With r2SCAN, we obtain for a Cr-for-Ga substitution in beta-Ga₂O₃ (charge +3, on the Ga site with 4 O at 1.84 to 1.87 Å, atom: Ga with 6 O at 1.88 to 2.37 Å, 3.6 Å from the defect) a ground-state Bader charge of Ga of 1.99 e and a Bader charge difference Δq of Ga (defective minus pristine crystal) of -0.01 e.